DFT results

When a 3-layer stack of H-MoTe2 in AbA CaC AbA stacking (sites lettered from the bottom, anions in capitals) is calculated with HSE06 on r2SCAN+rVV10 geometries (remark: not checked against measurements), the layer 2 character of the conduction-band minimum (bottom layer = 1) is 56 % and the layer 3 character of the conduction-band minimum (bottom layer = 1) is 22 %.